- YCu2O4 in C2/c, No. 15: PBEsol+U (remark: without LO-TO splitting) highest optical phonon frequency at Γ 633 cm^-1
- CoMn5O12 in C2/m: r²SCAN+U+rVV10 (remark: without LO-TO splitting) highest optical phonon frequency at Γ 649 cm^-1
- Y2GeTaN5 in Cmc21, No. 36: DFT-r2SCAN (remark: has imaginary modes; without LO-TO splitting) highest optical phonon frequency at Γ 825 cm^-1
- Cu2Si2As3P in C2, No. 5: DFT-r2SCAN (remark: without LO-TO splitting) highest optical phonon frequency at Γ 439 cm^-1